Simulation summary

Formula; Space group; System; Method; Paramagnetic DMFT band gap [eV]; DMFT mass renormalization; DMFT Sommerfeld coefficient per mole of formula units [mJ/(mol K²)]; Maximum persistent local magnetic moment along one axis in the paramagnetic state (DMFT) [Bohr magnetons]; max. local √⟨m_z²⟩ (DMFT) [Bohr magnetons]
Co7Pd2B; Cmcm; double counting: fixed, bands: pbesol, kelvin: 600; PBEsol+DMFT at 600 K with a fixed double counting, paramagnetic; 0.0; 3.11; 241.9; 1.20; 1.74